Simulation summary

| Compound | Symmetry | Theory | Remark | Energy of mixing from BaMg2S3 and BaMg2Te3 in the Immm structure [meV/atom] |
|---|---|---|---|---|
| BaMg2Te2S | Imm2 | mBEEF | doubtful: it includes the strain energy of another functional's geometry | 44.34 |